First-principles data

Task: estimate the DFT-r2SCAN result for Pd3Si [R-3c, #167].
Answer: mean absorption cross section per unit volume of a small sphere in water at wavelengths from 700 to 1350 nm 4.1 μm² per μm³ and mean absorption cross section per unit volume of a small sphere in water at wavelengths from 400 to 700 nm 17.2 μm² per μm³

Task: estimate the DFT-r2SCAN result for YNi2Zn [Fm-3m].
Answer: mean absorption cross section per unit volume of a small sphere in water at wavelengths from 700 to 1350 nm 6.3 μm² per μm³ and mean absorption cross section per unit volume of a small sphere in water at wavelengths from 400 to 700 nm 24.2 μm² per μm³

Task: estimate the DFT-r2SCAN result for AgAlGe [Ima2, #46].
Answer: mean absorption cross section per unit volume of a small sphere in water at wavelengths from 700 to 1350 nm 2.4 μm² per μm³ and mean absorption cross section per unit volume of a small sphere in water at wavelengths from 400 to 700 nm 8.6 μm² per μm³

Task: estimate the r2SCAN+rVV10 result for Pd2SnTe3Se3 [R3, #146].
Answer: mean absorption cross section per unit volume of a small sphere in water at wavelengths from 700 to 1350 nm 3.0 μm² per μm³ and mean absorption cross section per unit volume of a small sphere in water at wavelengths from 400 to 700 nm 16.1 μm² per μm³

Q: What does DFT-r2SCAN give for SrNi2Ge2 [I4/mmm]?
A: The mean absorption cross section per unit volume of a small sphere in water at wavelengths from 700 to 1350 nm is 10.8 μm² per μm³ and the mean absorption cross section per unit volume of a small sphere in water at wavelengths from 400 to 700 nm is 21.8 μm² per μm³.

Task: estimate the DFT-r2SCAN result for Ba5Ga5Sn [P-6m2, #187].
Answer: mean absorption cross section per unit volume of a small sphere in water at wavelengths from 700 to 1350 nm 4.8 μm² per μm³ and mean absorption cross section per unit volume of a small sphere in water at wavelengths from 400 to 700 nm 13.9 μm² per μm³

Q: What does DFT-r2SCAN give for Zr2Au [I4/mmm, #139]?
A: The mean absorption cross section per unit volume of a small sphere in water at wavelengths from 700 to 1350 nm is 4.4 μm² per μm³ and the mean absorption cross section per unit volume of a small sphere in water at wavelengths from 400 to 700 nm is 13.5 μm² per μm³.

Q: What does DFT-r2SCAN give for C16 Zr2Ni [I4/mcm, #140]?
A: The mean absorption cross section per unit volume of a small sphere in water at wavelengths from 700 to 1350 nm is 3.7 μm² per μm³ and the mean absorption cross section per unit volume of a small sphere in water at wavelengths from 400 to 700 nm is 15.2 μm² per μm³.

Q: What does DFT-r2SCAN give for AuGa4 [Im-3m, #229]?
A: The mean absorption cross section per unit volume of a small sphere in water at wavelengths from 700 to 1350 nm is 1.8 μm² per μm³ and the mean absorption cross section per unit volume of a small sphere in water at wavelengths from 400 to 700 nm is 7.4 μm² per μm³.

Q: What does DFT-PBE give for Ta2W5Ru [Fmmm, #69] (wavelength: 633, thickness: 10)?
A: The mean absorption cross section per unit volume of a small sphere in water at wavelengths from 700 to 1350 nm is 3.2 μm² per μm³ and the imaginary part of the interband dielectric function averaged over 800–2500 nm is 60.6.

Task: estimate the DFT-PBEsol result for PtTlBi [F-43m, #216] (wavelength: 633, thickness: 10).
Answer: mean absorption cross section per unit volume of a small sphere in water at wavelengths from 700 to 1350 nm 3.3 μm² per μm³ and imaginary part of the interband dielectric function averaged over 800–2500 nm 38.0

Q: What does r2SCAN+rVV10 give for B2 LuRh?
A: The mean absorption cross section per unit volume of a small sphere in water at wavelengths from 700 to 1350 nm is 5.5 μm² per μm³ and the mean absorption cross section per unit volume of a small sphere in water at wavelengths from 400 to 700 nm is 27.3 μm² per μm³.

Q: What does DFT-PBEsol give for SrCa3Pd [P4/mmm, #123] (wavelength: 633, thickness: 10)?
A: The mean absorption cross section per unit volume of a small sphere in water at wavelengths from 700 to 1350 nm is 5.9 μm² per μm³ and the imaginary part of the interband dielectric function averaged over 800–2500 nm is 31.9.

Task: estimate the r2SCAN+rVV10 result for ZrTiRh [I4mm, #107].
Answer: mean absorption cross section per unit volume of a small sphere in water at wavelengths from 700 to 1350 nm 3.9 μm² per μm³ and mean absorption cross section per unit volume of a small sphere in water at wavelengths from 400 to 700 nm 12.3 μm² per μm³

Q: What does DFT-r2SCAN give for ZrPdGa [P-62m, #189]?
A: The mean absorption cross section per unit volume of a small sphere in water at wavelengths from 700 to 1350 nm is 3.6 μm² per μm³ and the mean absorption cross section per unit volume of a small sphere in water at wavelengths from 400 to 700 nm is 12.0 μm² per μm³.

Q: What does DFT-PBEsol give for YZrSe2 [R-3m, #166] (wavelength: 633, thickness: 10)?
A: The mean absorption cross section per unit volume of a small sphere in water at wavelengths from 700 to 1350 nm is 3.7 μm² per μm³ and the imaginary part of the interband dielectric function averaged over 800–2500 nm is 32.7.

Task: estimate the DFT-r2SCAN result for BaPt2Ga2 [I4/mmm, #139].
Answer: mean absorption cross section per unit volume of a small sphere in water at wavelengths from 700 to 1350 nm 5.3 μm² per μm³ and mean absorption cross section per unit volume of a small sphere in water at wavelengths from 400 to 700 nm 22.7 μm² per μm³

Q: What does DFT-r2SCAN give for LuNiGa5 [P4/mmm, #123]?
A: The mean absorption cross section per unit volume of a small sphere in water at wavelengths from 700 to 1350 nm is 4.7 μm² per μm³ and the mean absorption cross section per unit volume of a small sphere in water at wavelengths from 400 to 700 nm is 11.0 μm² per μm³.

Task: estimate the DFT-r2SCAN result for ScIr7 [Fm-3m].
Answer: mean absorption cross section per unit volume of a small sphere in water at wavelengths from 700 to 1350 nm 2.3 μm² per μm³ and mean absorption cross section per unit volume of a small sphere in water at wavelengths from 400 to 700 nm 10.2 μm² per μm³

Q: What does r2SCAN+rVV10 give for jacutingaite-type HgPd2Se3?
A: The mean absorption cross section per unit volume of a small sphere in water at wavelengths from 700 to 1350 nm is 4.3 μm² per μm³ and the mean absorption cross section per unit volume of a small sphere in water at wavelengths from 400 to 700 nm is 14.2 μm² per μm³.

Q: What does DFT-r2SCAN give for Ca3MgPd [Pm-3m, #221]?
A: The mean absorption cross section per unit volume of a small sphere in water at wavelengths from 700 to 1350 nm is 3.6 μm² per μm³ and the mean absorption cross section per unit volume of a small sphere in water at wavelengths from 400 to 700 nm is 66.9 μm² per μm³.

Q: What does DFT-r2SCAN give for BaRu2Ge2 [Fddd, #70]?
A: The mean absorption cross section per unit volume of a small sphere in water at wavelengths from 700 to 1350 nm is 6.4 μm² per μm³ and the mean absorption cross section per unit volume of a small sphere in water at wavelengths from 400 to 700 nm is 17.5 μm² per μm³.

Task: estimate the DFT-r2SCAN result for NaIrSn4 [I4/mcm, #140].
Answer: mean absorption cross section per unit volume of a small sphere in water at wavelengths from 700 to 1350 nm 4.4 μm² per μm³ and mean absorption cross section per unit volume of a small sphere in water at wavelengths from 400 to 700 nm 14.3 μm² per μm³

Task: estimate the DFT-r2SCAN result for AgSn4As4P [R-3m, #166].
Answer: mean absorption cross section per unit volume of a small sphere in water at wavelengths from 700 to 1350 nm 4.6 μm² per μm³ and mean absorption cross section per unit volume of a small sphere in water at wavelengths from 400 to 700 nm 7.9 μm² per μm³

Task: estimate the DFT-r2SCAN result for Sr3Pt [Cmcm].
Answer: mean absorption cross section per unit volume of a small sphere in water at wavelengths from 700 to 1350 nm 8.3 μm² per μm³ and mean absorption cross section per unit volume of a small sphere in water at wavelengths from 400 to 700 nm 43.7 μm² per μm³

Q: What does DFT-r2SCAN give for YSb2Te [Cmcm, #63]?
A: The mean absorption cross section per unit volume of a small sphere in water at wavelengths from 700 to 1350 nm is 4.5 μm² per μm³ and the mean absorption cross section per unit volume of a small sphere in water at wavelengths from 400 to 700 nm is 13.1 μm² per μm³.

Q: What does DFT-PBEsol give for Mo2IrB2 [P4/mbm, #127] (wavelength: 633, thickness: 10)?
A: The mean absorption cross section per unit volume of a small sphere in water at wavelengths from 700 to 1350 nm is 3.5 μm² per μm³ and the imaginary part of the interband dielectric function averaged over 800–2500 nm is 46.0.

Q: What does DFT-r2SCAN give for YNiIn2 [Cmcm, #63]?
A: The mean absorption cross section per unit volume of a small sphere in water at wavelengths from 700 to 1350 nm is 5.3 μm² per μm³ and the mean absorption cross section per unit volume of a small sphere in water at wavelengths from 400 to 700 nm is 15.5 μm² per μm³.

Task: estimate the DFT-r2SCAN result for YZnSi [P63/mmc, #194].
Answer: mean absorption cross section per unit volume of a small sphere in water at wavelengths from 700 to 1350 nm 6.9 μm² per μm³ and mean absorption cross section per unit volume of a small sphere in water at wavelengths from 400 to 700 nm 14.6 μm² per μm³

Task: estimate the DFT-r2SCAN result for B20 PtGa.
Answer: mean absorption cross section per unit volume of a small sphere in water at wavelengths from 700 to 1350 nm 4.0 μm² per μm³ and mean absorption cross section per unit volume of a small sphere in water at wavelengths from 400 to 700 nm 11.0 μm² per μm³

Task: estimate the DFT-r2SCAN result for SrPdGa3 [Cmcm, #63].
Answer: mean absorption cross section per unit volume of a small sphere in water at wavelengths from 700 to 1350 nm 4.8 μm² per μm³ and mean absorption cross section per unit volume of a small sphere in water at wavelengths from 400 to 700 nm 20.5 μm² per μm³

Task: estimate the DFT-r2SCAN result for CaMg2Pd [Cmcm, #63].
Answer: mean absorption cross section per unit volume of a small sphere in water at wavelengths from 700 to 1350 nm 3.1 μm² per μm³ and mean absorption cross section per unit volume of a small sphere in water at wavelengths from 400 to 700 nm 34.1 μm² per μm³